At the RPBE level, W at the [1-100](11-22) STGB in hcp Ru (tilt axis [1-100], boundary plane (11-22)) (one solute per 0.95 nm² of boundary area) (remark: the same calculation in r2SCAN missed its lab check) shows a segregation energy from a substitutional site in bulk Ru (negative if bound) (most stable site) of -0.15 eV.
According to RPBE, Cu at the coincidence interface of Ru(0001) with Ti-terminated TiN(111) (one solute atom per 1.01 nm², matched at 16:13 surface cells, rotated by 13.9°, TiN strained by 0.3% and 0.3%) (remark: not checked against measurements; an idealized interface, with no sites tried inside the TiN) has a segregation energy from a substitutional site in bulk Ru (negative if bound) (most stable site) of -0.58 eV.
At the DFT-r2SCAN level, interfacial Ti at coincident Ru(0001)/3C-SiC(111) (Si-terminated) (1 solute per 0.76 nm², 4:3 surface unit cell match, twist angle 30°, SiC strain 1.4% and 1.4%) (remark: not checked against measurements; an idealized interface, with no sites tried inside the SiC) shows a segregation energy from a substitutional site in bulk Ru (negative if bound) (most stable site) of -0.95 eV.
According to DFT-r2SCAN, Cu at the coincidence interface of Ru(0001) with β-Si3N4(0001) (substituting for Ru 1.2 Å from the interface plane, one solute atom per 1.58 nm², matched at 25:3 surface cells, rotated by 30°, Si3N4 strained by 2.6% and 2.6%) (remark: not checked against measurements; an idealized interface, with no sites tried inside the Si3N4) has a segregation energy from a substitutional site in bulk Ru (negative if bound) of -0.77 eV.